Within r2SCAN+D3(BJ), a 2D sheet of ordered In₀.₅Ga₀.₅S (R3m) (2L) is found to have an average nearest-neighbour interatomic distance of 2.429 Å, a vertical distance between the top and bottom atoms of 12.87 Å and an avg. interlayer spacing of 7.976 Å.
Within PBE+D3(BJ), a neutral Ge vacancy (site 1 of 5) in SiGe5N8 (Pm) (28-atom cell) is found to have a net μ_spin per cell of 4 μB and a maximum site-projected spin moment of 0.609 μB.
EuPtAl2Ga (Fmm2) was studied in PBEsol+U, where its magnetization M equals 1.41 μB per atom.
a (010)-oriented CaSc₂ZrO₆ surface (P2₁/c) (thickness t = 10.3 Å) was studied in PBE, where its conduction band minimum below the vacuum level equals 3.46 eV.
a (112̄0)-oriented anti-CdCl2-type Cs₂O surface (thickness t = 10.3 Å) was studied in PBEsol, where its ionization potential equals 2.27 eV.
a (112̄0)-oriented MgCdSSe surface (P3m1) (thickness t = 12.5 Å) was studied in PBEsol, where its γ_surf equals 0.40 J/m².
InGaO₃ (R3c) was studied in r2SCAN, where its elastic constant C44 equals 71.11 GPa, its VRH Poisson's ratio equals 0.309, its polycrystalline P-wave velocity equals 6.479 km s⁻¹, its polycrystalline shear wave velocity equals 3.407 km s⁻¹ and its Debye temperature from elastic constants equals 510.1 K.
Within PBE, C11b Hf₂Cu is found to have an electronic DOS in a window of about ±0.4 eV centered on the Fermi energy of 0.592 states/eV per atom.
Within PBE, MoGeSi (I4mm) is found to have an elastic constant C33 of 386.9 GPa and an elastic constant C44 of 162.6 GPa.
Within LDA, the (110) surface of Fe2CoNi (Pmmm) (5.9 Å film) is found to have an electronic DOS in a window of about ±0.2 eV centered on the Fermi energy of 1.471 states/eV per atom, a spin polarisation in the vicinity of the Fermi level of -14.07 % and a maximum site-projected spin moment of 2.320 μB.
Within PBE+D3(BJ), HfTiSSe₃ (P3m1) is found to have an a-axis lattice constant of 3.577 Å and a lattice constant c of 11.79 Å.
a (100)-oriented Al₂GaAs₃ surface (I4̄m2) (thickness t = 6.0 Å) was studied in TPSS (remark: doubtful: it includes the strain energy of another functional's geometry), where its γ_surf equals 0.73 J/m².